Simulation summary

Q: What does r²SCAN+rVV10 give for a Zr atom (bonded to 3 N and 5 C) of intact adsorbed ZrCp(NMe2)3 on uncovered (0001) face of ruthenium (adsorption density 0.99 nm⁻²)?
A: The Zr–N bond length is 2.20 Å, the shortest Zr–C bond length is 2.64 Å, the distance from Zr to its farthest bonded C neighbor is 2.69 Å and the Δz above the uppermost heavy atom of the adsorbate-free surface is 2.7 Å.